[LAK on r2SCAN geometries] cubic BN (F-43m) with Si on 1.56% of the N sites (1.3×10²¹ cm⁻³), periodic array of neutral dopants, at the undoped r2SCAN lattice, site symmetry 3m, no spin-orbit coupling (remark: not checked against measurements; another form is close in energy, and other methods may prefer it): computed centroid of the majority-spin Si p-derived in-gap level, measured from the valence band maximum = 1.63 eV, computed minimum energy of the majority-spin Si p impurity band in the band gap, measured from the valence-band edge = 1.49 eV, computed E_top(Si p, majority spin, in gap) − E_VBM = 1.81 eV, electron filling of the majority-spin silicon p level in the bandgap = 100 %, Si weight of the majority-spin Si p gap level = 26 %
[HSE06 on r2SCAN geometries] InP (F-43m), C on In's site at the In core of the 30° Shockley partial, Burgers vector 1/6⟨112⟩, line along ⟨110⟩, glide plane (111), core structure: glide set, with its core atoms paired along the line, one defect per 16.7 Å of line (remark: not checked against measurements; includes the potential of a charged line, which depends on the cell): ε(+1/0) − E_VBM,bulk at the core = 1.25 eV
[r²SCAN] Ar at the coincidence heterointerface formed by Ta-terminated trigonal Ta2N(0001) and Cu(111), interfacial solute density of one atom per 0.72 nm², 13:9 surface cells in coincidence at 13.9°, Ta2N side strained by -1.2% and -1.2% (remark: not checked against measurements; an idealized interface, with no sites tried inside the Ta2N): ΔE_seg for the most stable segregation site, bulk Cu substitutional reference (negative = attractive) = -0.34 eV
[PBEsol on r2SCAN+rVV10 geometries] 6-cation-layer (0001) free-standing slab of La2O3 in the hexagonal P-3m1 phase, indexing cell 3.9 × 3.9 × 6.1 Å, 2×2 surface supercell, bare faces, 2 Sr-for-La and 1 O vacancy per 53 Å² cell, dopants in the second cation layer from the surface (remark: not checked against measurements): solution energy (taking up rock-salt SrO and giving off hexagonal La2O3) = 0.604 eV per Sr, ΔE_vac(doped) − ΔE_vac(undoped) with ΔE_vac taken as dopant-side face minus far face = 0.17 eV
[HSE] Si vacancy defect near the (001) Si/Si2N2O interface, site with 4 bonded Si neighbours, 3.5 Å into Si from interface 1 (remark: one site in one model; a broken-symmetry spin state): net spin moment, q = +2 = 0.00 μB, minimum silicon–silicon separation across the vacancy in the +2 charge state = 4.30 Å, Hirshfeld spin moment of the Si atom carrying the most spin, charge state +2 = -0.39 μB
[HSE06 ΔSCF on r2SCAN geometries] amorphous InGaZnO_x (In/Ga/Zn molar ratio 2/1/3), In atom (neighbours O at 2.10, 2.14, 2.15 and 2.20 Å; H at 1.84 Å; nearest metal Zn at 3.00 Å; 1.84 Å from the defect) at interstitial H (charge -1; as H on metal; nearest metals In at 1.8 Å, Ga at 1.9 Å, Zn at 2.5 Å, Zn at 3.2 Å and In at 3.3 Å) (remark: not checked against measurements; a learned potential made the glass; usually not the lowest form at this charge; includes a lasting rearrangement of the glass; without the cell's charged background, about 0.2 eV higher per unit of positive charge): In 3d XPS binding energy shift vs. the mean over In atoms in the defect-free film = 0.01 eV
[r²SCAN] amorphous In-Zn-O with In:Zn = 5:1, Zn atom (neighbours O at 2.03, 2.09, 2.10 and 2.15 Å; H at 1.76 Å; nearest metal Zn at 2.79 Å; 1.76 Å from the defect) at interstitial H (charge -1; as H on metal; nearest metals Zn at 1.8 Å, In at 2.0 Å, In at 3.3 Å, In at 3.3 Å and In at 3.4 Å) (remark: not checked against measurements; a learned potential made the glass; usually not the lowest form at this charge; without the cell's charged background, about 0.2 eV higher per unit of positive charge; with the core hole its sign may differ): initial-state chemical shift of the Zn 1s binding energy from its mean in the defect-free film = 0.18 eV, Zn 1s BE shift (initial state only, same atom, defective minus pristine) = -0.17 eV
[B3LYP-D4/C-PCM] first transition state for hydrolysis of the Si-O bond of the SiO2 cluster model Si(OH)2F-OSi(OH)3 in aqueous solution, 2 further explicit waters, in pure water, associative path; at this point: Si-O forms: r(Si–O_leaving) = 1.627 Å, imaginary frequency magnitude = 149 1/cm, incipient Si–O bond length = 2.244 Å, angle between the incoming and leaving groups at the reaction center = 86 degrees
[binary-encounter-Bethe (BEB) theory on G0W0 levels//ωB97X-D3(BJ)] gaseous InH(NMe2)2, name: bis(dimethylamido)hydridoindium (remark: not checked against measurements): total cross section for ionization by electron impact at 50 eV = 21.3 Å², total cross section for ionization by electron impact at 70 eV = 22.5 Å², total cross section for ionization by electron impact at 100 eV = 22.0 Å², total cross section for ionization by electron impact at 200 eV = 17.6 Å², total cross section for ionization by electron impact at 500 eV = 10.5 Å², total cross section for ionization by electron impact at 1000 eV = 6.38 Å²
[r²SCAN] Zn at the Σ7 (111) twist grain boundary in fcc Cu, substituting for Cu, 0.86 solute atoms per nm² (remark: the solute changed the boundary's structure): shortest Zn–Cu interatomic distance = 2.44 Å, net Bader charge of the Zn solute atom = 0.23 e, expansion normal to the boundary relative to the clean boundary = 0.01 Å
[r2SCAN on r2SCAN+rVV10 geometries] amorphous HfO2 with 6.7 F atoms/nm², surface O atom (bonded to O and 3 Hf; 4.7 Å below the adsorbate-free surface's top heavy atom; one of 2 alike) beside reacted ClF3 (split into ClF2 (on Hf) and F (on Hf)), θ = 0.84 nm⁻² (remark: one small patch, and a learned potential made the glass; the surface is metastable, as it has a lower form; other products may be lower): ground-state Bader charge of O = -0.69 e, full span of initial-state O 1s XPS shifts within the set of like atoms (highest − lowest) = 0.31 eV
[r2SCAN+rVV10] dimer-reconstructed Ge(100)-(2×1) surface with each dimer atom capped by one I, etch step (*Ge)2(*GeI)GeI + H2O(g) + H2O(g) → (*Ge)2(*GeI)Ge(OH) + HI(g) + H2O(g) (H2O replacing I, with a second H2O as the proton's relay), lateral cell area of 1.28 nm²: length of the newly formed Ge-O bond in the product = 1.77 Å
[r2SCAN molecular dynamics] hydroxylated α-cristobalite SiO2(101) (4.9 OH/nm², as single silanols) with 2.5 HCl/nm² added, recoil ejection of H3O from the surface, kick along the outward normal to the group H3O as a whole, which has no covalent bonds to the surface and whose O lies 0.99 Å below the highest atom, 1.63 nm² cell at 0 K, one trajectory after a recoil of 1.678 eV, the departing fragment being the kicked atoms with any ligands that hung on them, less any that have broken away (remark: may be off, as the trajectory didn't conserve energy well): rise of the departing fragment at 13.3 fs = 0.54 Å, rise of the departing fragment at 26.8 fs = 1.04 Å, rise of the departing fragment at 40.48 fs = 1.51 Å, rise of the departing fragment at 57.08 fs = 2.02 Å, rise of the departing fragment at 76.22 fs = 2.54 Å, rise of the departing fragment at 96.54 fs = 3.02 Å
[r²SCAN] zinc-blende gallium monophosphide, Rh_{Ga} defect, total magnetization (μB): 1 for q = +1, 0 for q = 0 (remark: the spin is unsure; a lower electronic state was found; such values missed their lab check): luminescence band width at 0 K for capture of a hole by the defect with charge 0 = 0.14 eV
[PBE0-D3(BJ)//ωB97X-D3(BJ)] gas-phase dissociative electron attachment e⁻ + MoCl3(NCMe)2 → MoCl3(NCMe)⁻ (rearranged) + MeCN, NCMe: acetonitrile (remark: not checked against measurements): thermochemical reaction threshold ΔE(0 K) = -1.44 eV
[r2SCAN with HSE06 band edges] InAl3As4 (P-43m), vanadium (V, which isn't a vacancy) on Al's site, an ordered alloy (remark: less sure for a partly filled d or f shell; this method missed its lab check): charge-state transition level (0/+1) referenced to the VBM = 0.21 eV, charge-state transition level (0/+1) under the CBM = 1.94 eV, charge-state transition level (-1/0) referenced to the VBM = 1.62 eV, charge-state transition level (-1/0) under the CBM = 0.53 eV
[r2SCAN with a full core hole] amorphous InGaZnO_x (In/Ga/Zn molar ratio 5/1/3), O atom (neighbours Zn at 1.97 Å (which has 5 O), In at 2.12 Å (5 O), In at 2.14 Å (5 O), Zn at 2.27 Å (5 O)), defect-free, melt-quenched sample 6, broadened by 1 eV, energy scale aligned to the experimental peak of ZnO (remark: such values missed their lab check; a learned potential made the glass): onset energy of the oxygen K-edge NEXAFS spectrum at the 0.25 Mb level = 531.31 eV, centroid energy of the O K-edge absorption spectrum between 528 and 548 eV = 538.42 eV, position of the 1st of 3 absorption peaks at the O K edge = 533.0 eV, energy of the 2nd of 3 peaks in the O K-edge XANES = 536.0 eV, oxygen K-edge NEXAFS peak position (3rd peak out of 3) = 539.4 eV
[r2SCAN with HSE06 band edges] ordered PbZr0.5Ti0.5O3 (R3m), Ag_{i} defect, under the most favourable growth conditions for the dopant, Δμ_Ag = 0 eV relative to the elemental phase (remark: a lower state may be missing; not checked against measurements): defect formation energy at the valence band maximum (q = +3) = -1.06 eV, defect formation energy at the valence band maximum (q = +2) = -0.15 eV, defect formation energy at the valence band maximum (q = +1) = 0.97 eV, defect formation energy at the valence band maximum (q = -1) = 7.68 eV, formation energy (E_F = E_g/2) = 2.91 eV
[harmonic transition-state theory on r2SCAN+rVV10//rev-vdW-DF2] reaction NiCp(NO)* → Ni(NO)* + (Cp)* on Al/Ni-terminated NiAl(110) precovered with 2.1 CH3CH(CH2)CH3 per nm², simulation cell of 0.94 nm² in the surface plane (remark: the same calculation in rev-vdW-DF2 missed its lab check on clean surfaces' barriers; a lower path may have been missed; DFT didn't follow the whole path; may be too fast, as any rise to the separated fragments isn't counted): log10 of the forward rate coefficient in s⁻¹ at 200 °C = -12.5, log10 of the forward rate coefficient in s⁻¹ at 300 °C = -7.9, log10 of the forward rate coefficient in s⁻¹ at 400 °C = -4.7, log10 of the reactive sticking probability at 300 °C, assuming no blocking by the layer = -1.2
[ωB97X-D3(BJ)] entrance complex for the Ta(CH2)(CH3)2Cl2 + OH abstraction channel of the gas-phase O + Ta(CH3)3Cl2 reaction, multiplicity = 3: ΔS with respect to the free reactants at 298 K and 1 bar = -78.8 J/(mol K), Ta–O distance for the extra bond between the two reactants = 1.70 Å, Mayer bond order of the additional Ta–O bond between the two reactants = 2.24, Σq_Hirshfeld (atoms of reactant 1) = 0.37 e, fragment spin population of reactant 1 = 1.96
[r²SCAN] trilayer of hcp Ru(0001), an N-terminated B1 TiN(111) film 3 atomic planes thick, and hcp Ru(0001), listed bottom to top, stack listed bottom to top, 9:7:9 surface unit cells, maximum strain 1.6%, twist between close-packed rows of successive crystals 19° then 19° (remark: this method missed its lab check; an idealized interface): work of adhesion of the interface between the lower Ru and the TiN layer = 3.19 J m-2
[r²SCAN] scandium(III) nitride (Fm-3m), (211) slab, Sc site 1.30 Å under the highest surface atom, stepped slab, 15.6 Å thick, 6.36 × 7.79 Å² cell (remark: may depend on the slab's thickness): net Bader charge = 1.90 e, minimum Sc-N distance = 2.073 Å
[PBEsol (partly with r2SCAN force constants) + T-matrix and Boltzmann transport] ZnInGaO4 (R3m), Pb on Ga's site, ordered model, charge +1, no free-carrier scattering, 1e20 defects/cm³ (remark: the same calculation in r2SCAN missed its lab check on dopants that give free carriers; the real, disordered material conducts heat much less well): average phonon-defect scattering rate at 0.5 THz due to the mass difference only = 0.026 ns⁻¹, average phonon-defect scattering rate at 1 THz due to the mass difference only = 0.49 ns⁻¹, average phonon-defect scattering rate at 1.5 THz due to the mass difference only = 3.6 ns⁻¹, average phonon-defect scattering rate at 2 THz due to the mass difference only = 14 ns⁻¹, average phonon-defect scattering rate at 3 THz due to the mass difference only = 35 ns⁻¹, average phonon-defect scattering rate at 4 THz due to the mass difference only = 35 ns⁻¹
[DD-PBE0 on HSE06 geometries] ordered Hf0.5Zr0.5O2 (Pc), (Ga_{Hf}–F_{O}) defect complex, polar orthorhombic phase, Hf and Zr in alternate (001) planes, charge -1, spin 1/2, on the O site with 2 Hf and 1 Zr at a mean 2.11 Å, about C1 symmetry, nucleus: Zr with 7 O at 2.01 to 2.30 Å, 3.45 Å from the atom with the most spin (remark: this charge is never the stable one; the sign means little, as η is near 1): ⁹¹Zr nuclear quadrupole coupling constant (NQCC) = 25.5 MHz